Computed values

[LDA] EuScAl8 in C2/m: lattice constant a = 12.04 Å, lattice parameter b = 4.247 Å, cell length c = 7.828 Å, mass per unit volume = 3.621 g/cc, nearest-neighbor distance averaged over all atoms = 2.648 Å, interaxial angle β in the conventional cell = 108.9 °
[LDA] hexagonal iron monoselenide, biaxially strained by +0.75% in the (0001) plane: density of states within about 0.2 eV of the Fermi energy = 1.186 states/eV per atom, mean magnitude of the group velocity on the Fermi surface = 2.843 10⁵ m/s, degree of spin polarisation around EF = -43.11 %, largest on-site spin moment = 2.121 μ_B
[r2SCAN] KLaZr2O6 in Pmm2, keeping the KLaTi2O6 lattice: calculated smallest valence-to-conduction band gap at the same k-point = 3.919 eV
[PBE] TaNbS2Se2, two-dimensional structure, uniaxial strain εxx = -1%, x ∥ shortest lattice vector: calculated energy gap = 0.00 eV
[PBEsol] GePbCSn in Pmm2 (remark: doubtful: it includes the strain energy of another functional's geometry): E_form = 0.82 eV/atom
[LDA] orthorhombic CaCl2 in Pnnm, +1.2% biaxial strain in the (010) plane (remark: doubtful: the cell may not be fully relaxed): calculated energy gap = 4.99 eV [observed: unstrained CaCl2 (Pnnm): band gap 10.5 eV (single crystal, XPS and quantum yield)]
[PBE+D3(BJ)] CdZnO2 in Pmc2_1, biaxially strained by +1.5% in the (010) plane: lowest Γ-point phonon frequency excluding acoustic modes (imaginary reported as negative) = 53.97 cm-1
[PBE] ZnMn2Se4 in Fd-3m: V/N = 21.8 Å3/atom